{"formula": "CoFe4", "sg": "I4/m, #87", "xc": "r2SCAN", "D(E) averaged from about 0.2 eV below to about 0.2 eV above EF [states/eV per atom]": 0.466, "spin polarisation of the electronic states near the Fermi level [%]": -47.25, "largest local spin magnetic moment μ_spin [Bohr magnetons]": 2.814}